Formula & Case & Functional & Product-state length of the newly formed Si–I bond [Å] \\
\hline
H-capped silicon (100)-(2×1) surface, one H on each atom of the dimers & reaction Si-H* + HfI4 → Si-I* + HfHI3, A = 1.18 nm² per cell & r2SCAN+rVV10 & 2.48 \\